α-Ga2O3 (R-3c), Mg on Ga's site, charge -1, no free-carrier scattering, 1e20 defects/cm³ by PBEsol (partly with r²SCAN force constants) + T-matrix and Boltzmann transport (remark: the same calculation in r2SCAN missed its lab check on dopants that give free carriers) => mean phonon-defect scattering rate from the mass change alone (1.5 THz) 0.11 ns⁻¹, mean phonon-defect scattering rate from the mass change alone (2 THz) 0.36 ns⁻¹, mean phonon-defect scattering rate from the mass change alone (3 THz) 2.0 ns⁻¹, mean phonon-defect scattering rate from the mass change alone (4 THz) 10 ns⁻¹, mean phonon-defect scattering rate from the mass change alone (6 THz) 36 ns⁻¹, mean phonon-defect scattering rate from the mass change alone (8 THz) 42 ns⁻¹
wurtzite AlN (P63mc), Se on N's site, charge -1, no free-carrier scattering, 1e20 defects/cm³ by HSE06 (partly with r²SCAN force constants) + T-matrix and Boltzmann transport (remark: the same calculation in r2SCAN missed its lab check on dopants that give free carriers) => mean phonon-defect scattering rate from the mass change alone (2 THz) 0.82 ns⁻¹, mean phonon-defect scattering rate from the mass change alone (3 THz) 5.6 ns⁻¹, mean phonon-defect scattering rate from the mass change alone (4 THz) 30 ns⁻¹, mean phonon-defect scattering rate from the mass change alone (6 THz) 200 ns⁻¹, mean phonon-defect scattering rate from the mass change alone (8 THz) 60 ns⁻¹, mean phonon-defect scattering rate from the mass change alone (12 THz) 89 ns⁻¹
diamond-cubic germanium (Fd-3m), substitutional indium (In_Ge), charge -1, no free-carrier scattering, 1e20 defects/cm³ by HSE06 (partly with r²SCAN force constants) + T-matrix and Boltzmann transport (remark: the same calculation in r2SCAN missed its lab check on dopants that give free carriers) => mean phonon-defect scattering rate from the mass change alone (0.5 THz) 0.0036 ns⁻¹, mean phonon-defect scattering rate from the mass change alone (1 THz) 0.071 ns⁻¹, mean phonon-defect scattering rate from the mass change alone (1.5 THz) 0.59 ns⁻¹, mean phonon-defect scattering rate from the mass change alone (2 THz) 6.3 ns⁻¹, mean phonon-defect scattering rate from the mass change alone (3 THz) 7.2 ns⁻¹, mean phonon-defect scattering rate from the mass change alone (4 THz) 3.0 ns⁻¹
zincblende gallium monophosphide (F-43m), nitrogen atom occupying a phosphorus lattice site (N_P), neutral, 1e20 defects/cm³ by PBEsol (partly with r²SCAN force constants) + T-matrix and Boltzmann transport (remark: the same calculation in r2SCAN missed its lab check) => mean phonon-defect scattering rate from the mass change alone (0.5 THz) 0.00064 ns⁻¹, mean phonon-defect scattering rate from the mass change alone (1 THz) 0.011 ns⁻¹, mean phonon-defect scattering rate from the mass change alone (1.5 THz) 0.064 ns⁻¹, mean phonon-defect scattering rate from the mass change alone (2 THz) 0.28 ns⁻¹, mean phonon-defect scattering rate from the mass change alone (3 THz) 2.7 ns⁻¹